Computed values

Mn3Fe3PdNi (space group Cmcm)
functional: DFT-r2SCAN
density of states within about 0.4 eV of the Fermi energy: 0.767 states/eV per atom
spin polarization P close to the Fermi level: -42.51 %
largest on-site spin moment: 3.492 Bohr magnetons

C₁₀H₄Bi₂S₂ (space group P2₁/c, #14), +2% biaxial strain in the (001) plane, other dimensions held
functional: SG4
density of states within about 0.4 eV of the Fermi energy: 0.104 states/eV per atom

YMn₃In₉ (space group C2/m, #12)
functional: DFT-PBEsol
density of states within about 0.4 eV of the Fermi energy: 0.661 states/eV per atom
spin polarization P close to the Fermi level: -36.14 %
largest on-site spin moment: 3.075 Bohr magnetons

NbV₃Rh₁₂ (space group Im-3m, #229), on the lattice of V3SbRh12
functional: DFT-PBEsol
density of states within about 0.4 eV of the Fermi energy: 0.736 states/eV per atom

SrLi₆Zn₄ (space group P-6m2, #187)
functional: DFT-HSE06
density of states within about 0.4 eV of the Fermi energy: 0.411 states/eV per atom

Ta₂MnPt₉ (space group P4/mmm, #123)
functional: BEEF-vdW
density of states within about 0.4 eV of the Fermi energy: 0.442 states/eV per atom
spin polarization P close to the Fermi level: -2.25 %
largest on-site spin moment: 4.160 Bohr magnetons

TiVPt₂Se₈ (space group P2/m, #10), on the lattice of ZrVPt2Se8
functional: r2SCAN+rVV10
density of states within about 0.4 eV of the Fermi energy: 0.381 states/eV per atom
spin polarization P close to the Fermi level: 35.01 %
largest on-site spin moment: 1.545 Bohr magnetons

Ta₆CuC₃S₆ (space group C2/m, #12)
functional: MS0
density of states within about 0.4 eV of the Fermi energy: 0.249 states/eV per atom